Computed values

According to DFT-HSE06, tetragonal BaGa2Po4 (#97) has a computed minimum direct band gap of 1.03 eV.

According to DFT-HSE06, cubic Pb2ScTaO6 (#225) has a computed minimum direct band gap of 3.65 eV.

At the DFT-HSE06 level, MnCl3 (P31) shows a computed minimum direct band gap of 1.70 eV.

According to HSE06+D3, monoclinic Hg2BrF3 (#8) has a computed minimum direct band gap of 2.92 eV, a theoretical density of 7.92 g cm⁻³ and a formation energy with respect to competing phases of 49 meV atom⁻¹.